{"compound": "Ba2Au4AgGa3", "space_group": "P-4m2", "system": "Li substituting for Ga (4-fold site), 1 in 12", "method": "r²SCAN", "unit-cell parameter a [angstrom]": 4.709, "lattice parameter c [angstrom]": 10.55, "average bond length at the dopant site (4 nearest neighbors) [angstrom]": 2.938, "atomic volume change ΔΩ/Ω0 [%]": 0.382}
{"compound": "TaNi3", "system": "film, in (0001) orientation,, with a thickness of about 13 Å", "method": "r²SCAN", "vacuum work function [eV]": 5.05}
{"compound": "In6PAs2Sb3", "space_group": "P3m1", "system": "S substituting for P, 1 in 4", "method": "vdW-DF", "remark": "doubtful: it includes the strain energy of another functional's geometry", "substitution energy [eV]": -0.73}
{"compound": "Y6As3TeS2", "space_group": "#12", "system": "neutral As monovacancy (site 2 of 2), cell size N_atoms = 36", "method": "HISS", "DOS within ~0.4 eV of EF [states/eV per atom]": 0.312}
{"compound": "AlIn2GaN4", "space_group": "#82", "method": "r2SCANh", "remark": "doubtful: it includes the strain energy of another functional's geometry", "mixing energy relative to In3GaN4 and Al3GaN4 in the I-42m structure [meV/atom]": 6.472}
{"compound": "La2FeCoO6", "space_group": "R-3", "system": "(11-20) surface, 10.9 Å film", "method": "PBEsol", "maximum site-projected spin moment [Bohr magnetons]": 3.017}
{"compound": "Zr3S5Te", "space_group": "#146", "method": "rev-vdW-DF2", "harmonic mean of the directional hole effective masses [m₀]": 0.394}
{"compound": "YNi2B2C (100)", "space_group": "#139", "system": "3.5 Å slab", "method": "LDA", "remark": "doubtful: it includes the strain energy of another functional's geometry", "surface energy σ [J m-2]": 2.52}